| Compound | Symmetry | Theory | Remark | Theoretical band gap [eV] |
|---|---|---|---|---|
| double perovskite Ba2MnWO6 | - | PBEsol | not the ground state | 0.00 |
| AsSeBr | P21/m | HSE06+D3(BJ) | - | 1.53 |
| Ba3SrBr4I4 | I4mm | r²SCAN | - | 4.04 |
| Ga3AlAs3Sb | R3m | HSE06 | - | 0.63 |